First-principles data

Q: What does DFT (PBEsol) give for KCsSiH<sub>6</sub> (F-43m)?
A: The formation energy is -0.2 eV per atom.

Q: What does PET-OMat-S (machine-learned potential) give for Pt<sub>2</sub>Pd<sub>3</sub>Mn (C2) (remark: not the ground state)?
A: The formation energy is -0.2 eV per atom.

Q: What does DFT (r2SCAN) give for Sn substituting for Hf in HfZr3N2 (Cmmm) (1 in 4)?
A: The lattice constant a is 7.697 Å, the lattice constant b is 7.604 Å, the lattice constant c is 6.602 Å, the mean distance from the doped site to its 3 nearest neighbours is 2.528 Å and the change in volume per atom is 0.954 %.

Task: estimate the DFT (r2SCAN) result for Rb4InGa5 (Imm2) (remark: doubtful).
Answer: mean electron effective mass 0.20 electron masses

Q: What does DFT (PBEsol) give for the neutral V<sub>Ag</sub> defect in L12 Cu<sub>3</sub>Ag (Pm-3m) (32-atom supercell, Ag-rich conditions)?
A: The formation energy is 1.3 eV.

Q: What does HSEsol give for H substituting for O (site 3 of 4) in Sr2GeO4 (P21/c) (1 in 16)?
A: The calculated widest gap near the Fermi level is 3.018 eV, the calculated gap between filled and empty levels is 1.601 eV, the net spin moment of the cell is 1 μB and the largest spin moment on one atom is 0.211 μB.

Q: What does DFT (r2SCAN) give for Pd<sub>6</sub>Y<sub>2</sub>P<sub>3</sub> (P31m)?
A: The density of states within about 0.4 eV of the Fermi level is 0.414 states/eV per atom.

Q: What does DFT (r2SCAN) give for ZrTaW4 (P63mc)?
A: The density of states within about 0.4 eV of the Fermi level is 0.551 states/eV per atom, the shear modulus (Hill average) is 90.28 GPa, the Young's modulus (Hill average) is 241.1 GPa, the energy of mixing from TaW2 and ZrW2 in the P63/mmc structure is -7.680 meV/atom, the Poisson's ratio (Hill average) is 0.335 and the longitudinal speed of sound in a polycrystal is 4.840 km/s.

Task: estimate the DFT (PBEsol) result for Ti2WRh (P4/mmm).
Answer: elastic constant C13 145.2 GPa, elastic constant C33 328.5 GPa, elastic constant C44 88.63 GPa, Poisson's ratio (Hill average) 0.334, longitudinal speed of sound in a polycrystal 5.438 km/s and transverse speed of sound in a polycrystal 2.713 km/s

Task: estimate the r²SCAN-L result for W substituting for Zr in Zr2Al3 (Fdd2) (1 in 12) (remark: doubtful: it includes the strain energy of another functional's geometry).
Answer: substitution energy 1.4 eV

Q: What does DFT (PBEsol) give for Ru<sub>6</sub>Ti<sub>2</sub>C (Fm-3m)?
A: The density of states within about 0.4 eV of the Fermi level is 0.994 states/eV per atom.

Task: estimate the DFT (r2SCAN) result for the Co<sub>Si</sub> defect in wadsleyite-type zinc silicate (1-in-4 replacement).
Answer: net spin moment of the cell 5 μB and largest spin moment on one atom 3.020 μB

Task: estimate the SOGGA result for a (010) thin film of Zn<sub>6</sub>HfSc<sub>5</sub> (roughly 14 Å in thickness, corresponding to a {110} face of the cubic parent).
Answer: work function 3.8 eV

Q: What does PET-MAD-S 1.6 (machine-learned potential) give for TiPd2Zn (I4/mmm)?
A: The formation energy is -0.6 eV per atom.

Q: What does hybrid DFT (HSE06) give for a (10-10)-oriented surface of Ir<sub>5</sub>Cr (P-62m) (thickness t = 16.2 Å)?
A: The calculated band gap is 0.0 eV.

Q: What does r²SCAN-L give for a neutral Co-on-Ni antisite (next to 8 Al, 2 Co and 4 Rh) in Rh3CoNi3Al7 (P1) (28-atom cell)?
A: The density of states within about 0.4 eV of the Fermi level is 0.480 states/eV per atom.

Q: What does HSE06+D3(BJ) give for the Mn<sub>Sb</sub> defect (site 1 of 3) in SbTe (P-3m1) (1-in-18 replacement) (remark: doubtful: the moment doesn't fit the electron count, so bands are partly filled on this k-mesh)?
A: The calculated gap between filled and empty levels is 0.000 eV, the net spin moment of the cell is 4.998 μB and the largest spin moment on one atom is 4.441 μB.

Task: estimate the hybrid DFT (HSE06) result for ZnN<sub>6</sub> (C2).
Answer: lattice constant a 11.17 Å, lattice constant b 5.781 Å, lattice constant c 7.280 Å and β of the conventional cell 116.2 °

Task: estimate the HSEsol result for the Se<sub>Te</sub> defect in InLa<sub>5</sub>Te<sub>4</sub> (I4/m) (1-in-16 replacement).
Answer: density of states within about 0.4 eV of the Fermi level 0.367 states/eV per atom

Q: What does PBEsol+DMFT give for VW4CN4 (P3m1)?
A: The largest lasting moment of a d shell in the paramagnet is 0.125 μB and the largest instantaneous moment of a d shell is 1.714 μB.

Task: estimate the DFT (r2SCAN) result for In<sub>2</sub>Al<sub>6</sub>As<sub>6</sub>BiSb (Cm).
Answer: volume 26 Å³ per atom

Task: estimate the hybrid DFT (HSE06) result for a (100)-oriented surface of BiYSe (P4/nmm) (thickness t = 8.4 Å).
Answer: ionization potential 4.8 eV

Task: estimate the DFT (r2SCAN) result for the neutral C<sub>i</sub> defect in RuNb<sub>3</sub> (Fm-3m) (supercell size: 32 atoms, reference: pure elements).
Answer: formation energy 0.5 eV

Q: What does DFT (PBEsol) give for the neutral N<sub>i</sub> defect in PdSr<sub>2</sub>Ba<sub>2</sub> (P4/mmm) (supercell size: 30 atoms, reference: pure elements)?
A: The formation energy is -1.3 eV.

Q: What does DFT-LDA give for a nanosheet of PtS<sub>2</sub>Cl<sub>2</sub> (C2/m) (4 layers thick)?
A: The electron affinity is 6.3 eV.

Task: estimate the DFT (r2SCAN) result for a neutral Sn vacancy (next to 4 Si) in Si2GeSn (P3m1) (36-atom cell, from the pure elements) (remark: doubtful).
Answer: formation energy 3.0 eV

Task: estimate the DFT (PBEsol) result for a (11-20)-oriented surface of CoAgK<sub>2</sub>H<sub>6</sub> (P-3m1) (thickness t = 11.2 Å).
Answer: calculated band gap 1.3 eV

Q: What does DFT (r2SCAN) give for a (110)-oriented surface of PdCoFeMn (P4mm) (thickness t = 7.7 Å)?
A: The calculated band gap is 0.0 eV.

Q: What does DFT (PBEsol) give for a (10-10)-oriented surface of RhMg<sub>2</sub>Si (P6<sub>3</sub>/mmc) (thickness t = 10.8 Å)?
A: The surface energy is 1.7 J/m².

Task: estimate the PBEsol+SOC result for AlCoY<sub>2</sub> (P4/mmm).
Answer: net magnetic moment 0.2 μB per atom

Task: estimate the PET-MAD-S 1.6 (machine-learned potential) result for GaZnMg (C2/m) (remark: without LO-TO splitting).
Answer: highest zone-center phonon frequency 233 cm⁻¹

Task: estimate the DFT (PBEsol) result for K4Bi3SbS4Se4 (Cm).
Answer: density 5.012 g/cm³, mean distance to the nearest neighbour 2.891 Å, lattice constant a 14.41 Å, lattice constant b 8.286 Å, lattice constant c 8.895 Å and β of the conventional cell 122.7 °